DFT results

According to GGA-PBEsol, Cd3S2O (space group Cc, monoclinic) has an energy of mixing ΔE_mix (reference states: CdO and CdS, both in space group P63mc) of 26.89 meV/atom.